bare Cu(111) surface, surface Cu atom (bonded to 9 Cu, and to O of the adsorbate; 0.1 Å above the adsorbate-free surface's top heavy atom) beside intact adsorbed CF3COOH, coverage 1.14 × 10¹⁴ cm⁻²; r²SCAN ΔSCF on r²SCAN+rVV10 geometries (remark: its lab check passed, but had no case like this); BE(Cu 2p3/2) relative to the Fermi edge with single-line experimental calibration: 932.46 eV; Cu 2p3/2 relative binding energy (substrate line set to zero): -0.34 eV; initial-state Cu 2p3/2 chemical shift referenced to the substrate signal: -0.31 eV; relaxation contribution to the Cu 2p3/2 chemical shift with respect to the substrate peak: -0.03 eV